First-principles data

Q: What does r2SCAN meta-GGA give for Hf2NiBe (Amm2)?
A: The enthalpy of formation is -0.28 eV atom⁻¹.